At the r2SCAN level, hexagonal V$_5$Ge$_3$ (P6$_3$/mcm, no. 193) ((0001)-plane biaxial strain: +3%, cell clamped out of plane) (remark: doubtful) shows a DOS within ~0.4 eV of E$_F$ of 0.712 states/eV per atom, a spin polarization around the Fermi energy of 22.32 %, a maximum atom-resolved spin moment of 1.375 μ_B, an E$_{strained}$ − E$_{unstrained}$ of 29.07 meV atom⁻¹ and an average in-plane stress (tensile positive) of 10.47 GPa.

According to PBEsol, C10H8Cl2AgI2N2 (P-1) (remark: doubtful: a missing or small moment may come from starting with too little spin, or none) has a DOS within ~0.4 eV of E$_F$ of 0.110 states/eV per atom.

At the r2SCAN level, orthorhombic CaMn$_2$N$_3$ (Cmcm, no. 63) shows a DOS within ~0.4 eV of E$_F$ of 0.542 states/eV per atom.

At the r²SCAN+D3(BJ) level, trigonal InSb$_4$Te$_7$ (P$\bar{3}$m1, no. 164) (+1.6% (0001) biaxial strain) shows a DOS within ~0.4 eV of E$_F$ of 0.249 states/eV per atom, an E$_{strained}$ − E$_{unstrained}$ of 3.577 meV atom⁻¹ and an average in-plane stress (tensile positive) of 1.008 GPa.

At the LDA level, trigonal HfVPb$_3$S$_{10}$ (P3m1, no. 156) (with the lattice vectors of HfVSn$_3$S$_{10}$) shows a DOS within ~0.4 eV of E$_F$ of 0.320 states/eV per atom, a spin polarization around the Fermi energy of 47.91 % and a maximum atom-resolved spin moment of 1.212 μ_B.

At the r2SCAN level, tetragonal PtNiAl$_2$ (P4/mmm, no. 123) (P4/mmm ordered phase, 67% dissimilar pairs) shows a DOS within ~0.4 eV of E$_F$ of 0.410 states/eV per atom.

At the EV93 level, VCoSi (Pnma) shows a DOS within ~0.4 eV of E$_F$ of 0.714 states/eV per atom.

According to PBEsol, trigonal ordered Sc$_2$Ni$_3$Si$_{0.5}$Ge$_{0.5}$ (P$\bar{3}$m1, no. 164) (ε_[11$\bar{2}$0] = +1.6%, uniaxial) has a DOS within ~0.4 eV of E$_F$ of 0.630 states/eV per atom, an E$_{strained}$ − E$_{unstrained}$ of 2.539 meV atom⁻¹ and a longitudinal stress in uniaxial tension (+) or compression (−) of 3.600 GPa.